| compound | space group | case | functional | remark | result |
|---|---|---|---|---|---|
| tetragonal Co2RhMgC | P4/mmm | +0.75% biaxial strain in the (001) plane | r2SCAN meta-GGA | doubtful | E(ε) − E(0) 1.354 meV per atom; ⟨σ_∥⟩ (tension positive) 2.738 GPa |
| monoclinic AuRuBa4 | C2/m | - | GGA-PBEsol | without LO-TO splitting | ω_max(Γ) 104 cm-1 |